First-principles data

WC gives the (11-20) surface of Sr2AgO2Br (R-3m) (8.0 Å film) an E_surf of 0.69 J/m^2.

r²SCAN predicts that TiTaSn(001) surface (I4/mmm) (14.6 Å thick film) has an E_surf of 0.91 J/m^2.

HSE06 predicts that W7Ag(100) surface (Cmmm) (7.9 Å thick film) (remark: doubtful: it includes the strain energy of another functional's geometry) has an E_surf of 3.63 J/m^2.

HSEsol predicts that YTlSeTe(11-20) surface (P-6m2) (4.2 Å thick film) (remark: doubtful: it includes the strain energy of another functional's geometry) has an E_surf of 0.42 J/m^2.

r²SCAN gives ZrPdSn(010) surface (Pnma) (6.8 Å thick film) (remark: doubtful: it includes the strain energy of another functional's geometry) an E_surf of 1.52 J/m^2.

r²SCAN predicts that SrAgZn2In(100) surface (Imm2) (4.3 Å thick film) has an E_surf of 0.79 J/m^2.

HSE06 predicts that YNbSn(100) surface (P4/nmm) (6.2 Å thick film) (remark: doubtful: it includes the strain energy of another functional's geometry) has an E_surf of 1.61 J/m^2.

r²SCAN gives ScRhCuAl(110) surface (F-43m) (6.5 Å thick film) an E_surf of 1.47 J/m^2.

PBEsol predicts that NbPdGa(110) surface (I4mm) (8.2 Å thick film) has an E_surf of 1.94 J/m^2.

SOGGA gives Al2GeSe(110) surface (I-42d) (8.1 Å thick film) (remark: doubtful: it includes the strain energy of another functional's geometry) an E_surf of 0.69 J/m^2.

MACE-MPA-0 (machine-learned potential) predicts that the (100) surface of TiNi3 (I4/mmm) (5.3 Å film) has an E_surf of 2.25 J/m^2.

EAM (force field) gives the (110) surface of PdNiCu4 (P4/mmm) (9.4 Å film) an E_surf of 1.58 J/m^2.

LDA gives Hf2Sn(101) surface (I4/mcm) (12.9 Å thick film) (remark: doubtful: it includes the strain energy of another functional's geometry) an E_surf of 1.82 J/m^2.

LDA gives PdFeTe2(10-10) surface (P-3m1) (10.3 Å thick film) an E_surf of 0.77 J/m^2.

HSEsol gives the (110) surface of Y3ScAl4 (P4/mmm) (9.9 Å film) (remark: doubtful: it includes the strain energy of another functional's geometry) an E_surf of 1.27 J/m^2.

HSE06 gives TiIrPdCu(110) surface (F-43m) (8.5 Å thick film) (remark: doubtful: it includes the strain energy of another functional's geometry) an E_surf of 2.05 J/m^2.

PET-OMat-S (machine-learned potential) gives Pt4Pd3Sb(100) surface (I4/mmm) (9.9 Å thick film) an E_surf of 1.42 J/m^2.

PBEsol gives Ga2Al2NP3(11-20) surface (P3m1) (7.3 Å thick film) an E_surf of 0.51 J/m^2.

r2SCAN-L gives SnHgS2(110) surface (P-1) (9.2 Å thick film) (remark: doubtful: it includes the strain energy of another functional's geometry) an E_surf of 0.19 J/m^2.

PBEsol gives SmNi2Ge2(100) surface (I4/mmm) (4.1 Å thick film) an E_surf of 1.38 J/m^2.

PBEsol gives RhAsS(100) surface (Pmn21) (9.1 Å thick film) an E_surf of 1.61 J/m^2.

r²SCAN gives Hf3Si(110) surface (I-4) (7.6 Å thick film) an E_surf of 2.03 J/m^2.

LDA gives the (010) surface of Rb2Na3Br5 (C2/m) (8.9 Å film) (remark: doubtful: it includes the strain energy of another functional's geometry) an E_surf of 0.33 J/m^2.

LDA predicts that Li2TaO3(010) surface (C2/m) (8.8 Å thick film) has an E_surf of 2.21 J/m^2.

PET-OMAD-S (machine-learned potential) gives TiV5W6(001) surface (Immm) (13.0 Å thick film) an E_surf of 3.11 J/m^2.

r²SCAN predicts that the (10-10) surface of HfTaN2 (P-3m1) (10.3 Å film) has an E_surf of 0.10 J/m^2.

PBEsol gives SrAg2GaSi(100) surface (I4mm) (6.7 Å thick film) an E_surf of 1.03 J/m^2.

r2SCAN+rVV10 predicts that the (110) surface of Ru4Ni (Immm) (8.6 Å film) has an E_surf of 2.95 J/m^2.

HSE06 predicts that TiNb2Mo(110) surface (Fm-3m) (4.5 Å thick film) (remark: doubtful: it includes the strain energy of another functional's geometry) has an E_surf of 2.30 J/m^2.

r²SCAN gives the (110) surface of Ta3Nb4Rh (P4/mmm) (11.5 Å film) an E_surf of 2.43 J/m^2.

PBEsol gives the (10-10) surface of Sc2Fe3Cu (P63/mmc) (8.3 Å film) an E_surf of 2.08 J/m^2.

HSE06 gives the (11-20) surface of Ti4AlC2S (P-6m2) (4.7 Å film) (remark: doubtful: it includes the strain energy of another functional's geometry) an E_surf of 2.53 J/m^2.